Computed values

| Crystal | Case | Functional | Remark | Result |
|---|---|---|---|---|
| zinc-blende BN | H–H complex (Hᵢ–Hᵢ), most favourable atomic arrangement for each defect charge | DFT-HSE06 | the pair may not be bound; not checked against measurements | lowest eigenvalue of the elastic dipole tensor in charge state +2, with the Fermi level at the VBM (positive for lattice expansion) 11.4 eV; intermediate principal component of the defect elastic dipole in charge state +2, Fermi energy at the valence-band maximum, positive for a defect that expands the host 21.2 eV; highest principal component of the elastic dipole tensor, P_max (charge state +2, Fermi level at the valence band maximum, positive for expansion of the host) 28.4 eV |
| amorphous In₂O₃ (a-In₂O₃) | In atom (bonded to 6 O at 2.09 to 2.31 Å), quenched sample no. 3, free of defects | LAK on r2SCAN geometries | such values missed their lab check, which had only other elements; a learned potential made the glass | indium-115 quadrupolar coupling C_Q 140 MHz |
| amorphous phase of InGaZnO₄ (270 K/ps quench) | O atom (bonded to 3 In and 1 Zn; 2.56 Å from the defect) at an O vacancy holding two H (charge +2; as one H on metal and a hydroxyl; the missing O was bonded to 1 In, 1 Ga and 2 Zn; nearest metals Ga at 1.8 Å, Zn at 2.1 Å, In at 2.3 Å, Zn at 2.5 Å and Zn at 3.3 Å) | HSE06 on r2SCAN geometries | such values missed their lab check; a learned potential made the glass | oxygen-17 quadrupolar coupling C_Q 2.04 MHz |
| gaseous RuHCl | name: chlorohydridoruthenium | PBE0-D3(BJ)//ωB97X-D3(BJ) | not checked against measurements | first VDE of the corresponding monoanion 2.19 eV |